{"formula": "potassium palladium selenide K2Pd3Se4", "sg": "Fmmm", "xc": "DFT (r2SCAN)", "net magnetic moment μ [μB per atom]": 0.00}
{"formula": "BeCo2Al6O12", "sg": "R-3m", "xc": "r²SCAN+U", "shear modulus μ [GPa]": 116, "E [GPa]": 295}
{"formula": "intermetallic RbLi2Bi", "sg": "Pmmn", "xc": "r²SCAN+rVV10", "theoretical density [g/cc]": 4.18, "atomization energy per atom [eV/atom]": 2.25}
{"formula": "strontium zinc nickel oxide Sr2ZnNiO5", "sg": "P-62m", "xc": "r²SCAN+U", "weight fraction released as O2 in the first step [%]": 1.4}
{"formula": "hafnium tantalum carbide Hf7TaC8", "sg": "Fm-3m", "xc": "DFT (r2SCAN)", "shear modulus μ [GPa]": 209, "E [GPa]": 493}
{"formula": "YSi2", "sg": "P6/mmm", "xc": "DFT (LDA)", "net magnetic moment μ [μB per atom]": 0.00}
{"formula": "lanthanum beryllium aluminum oxide La3BeAlO7", "sg": "P63", "xc": "DFT (r2SCAN)", "compression modulus [GPa]": 109}
{"formula": "La3BeCN2", "sg": "P4/mmm", "xc": "DFT (r2SCAN)", "theoretical density [g/cc]": 6.17, "atomization energy per atom [eV/atom]": 5.61, "electronic density of states at the Fermi level N(EF) [per eV per atom]": 0.258}